{"formula": "TaPt2Cu", "sg": "Pmmm", "xc": "PET-OMat-S (machine-learned potential)", "remark": "without LO-TO splitting", "highest-frequency Γ mode without LO–TO splitting [1/cm]": 182}
{"formula": "cubic MgZrIrIn", "sg": "F-43m", "case": "-1.5% uniaxial strain along [110]", "xc": "r²SCAN", "calculated direct band gap [eV]": 1.507}
{"formula": "Ca2BiNbO6", "sg": "R-3", "xc": "SCAN", "remark": "doubtful", "electron effective mass m* [mₑ]": 0.89}
{"formula": "orthorhombic CdMgS2", "sg": "Pmn21", "case": "-2.4% uniaxial strain along [001]", "xc": "r2SCAN+D3(BJ)-ATM", "mean atomic volume [A^3/atom]": 23.6}
{"formula": "tetragonal SrLaRh2N2", "sg": "P-4m2", "xc": "HSE", "elastic tensor component C33 [GPa]": 146.1, "elastic tensor component C44 [GPa]": 35.32, "Hill-averaged Poisson ratio": 0.318, "longitudinal wave velocity of the polycrystalline aggregate [km s⁻¹]": 5.153, "polycrystalline transverse sound velocity [km s⁻¹]": 2.662, "θD from the mean sound velocity [K]": 338.1}
{"formula": "trigonal LaInSi2", "sg": "P-3m1", "case": "-4.5% biaxial strain in the (11-20) plane", "xc": "HSE", "min. optical phonon freq. at Γ (imag. as negative) [1/cm]": 65.91}
{"formula": "monoclinic Be2Sn2P3Sb", "sg": "C2", "case": "on the lattice of Be2Sn2P3As", "xc": "LDA (VWN)", "calculated electronic band gap [eV]": 0.18}
{"formula": "triclinic Lu5ScTaO12", "sg": "P1", "xc": "GGA-PBEsol", "formation enthalpy [eV/atom]": -3.40}
{"formula": "monoclinic In2AlAs2Sb", "sg": "Cm", "xc": "PBEsol+D3(BJ)", "calculated electronic band gap [eV]": 0.00}
{"formula": "rhombohedral zirconium(IV) sulfide", "sg": "R-3m", "case": "-0.5% biaxial strain in the (0001) plane", "xc": "rVV10", "min. optical phonon freq. at Γ (imag. as negative) [1/cm]": 19.87}
{"formula": "cubic ZrAuCu4", "sg": "F-43m", "case": "-0.8% biaxial strain in the (111) plane", "xc": "r²SCAN", "mean atomic volume [A^3/atom]": 13.7}
{"formula": "orthorhombic NbCo3", "sg": "Fmmm", "xc": "HSE", "near-Fermi-level density of states (DOS, window half-width ≈ 0.4 eV) [states/eV per atom]": 0.401, "spin polarization near the Fermi level [%]": -16.47, "maximum spin magnetic moment on a single atom [Bohr magnetons]": 1.869}
{"formula": "Ta2Nb2Au", "sg": "C2/m", "xc": "r²SCAN", "avg. distance from Ta to its 14 NNs [Å]": 3.044, "avg. distance from Nb to its 14 NNs [Å]": 3.043}
{"formula": "rhombohedral HgIn4Sb4S", "sg": "R3m", "xc": "SevenNet-0+D3(BJ) (machine-learned potential)", "mean atomic volume [A^3/atom]": 33.4}
{"formula": "monoclinic PtMnSe4", "sg": "P2/m", "xc": "r2SCAN+rVV10", "remark": "not the ground state", "ρ [g/cm^3]": 7.387, "average nearest-neighbour interatomic distance [Å]": 2.506, "lattice parameter a [Å]": 5.506, "b lattice parameter [Å]": 3.663, "cell length c [Å]": 6.308, "β angle of the conventional unit cell [°]": 90.45}
{"formula": "Sr2CaPd3Si6", "sg": "C2/m", "case": "on the lattice of Sr2CaNi3Si6", "xc": "GGA-PBEsol", "remark": "without LO-TO splitting", "highest-frequency Γ mode without LO–TO splitting [1/cm]": 406}